Task: estimate the r²SCAN with HSE06 band edges result for monoclinic NbAlO4 (remark: only lower bounds).
Answer: p-type Fermi-level pinning energy relative to the valence band maximum 2.00 eV and n-type doping limit (E_CBM − EF) -0.05 eV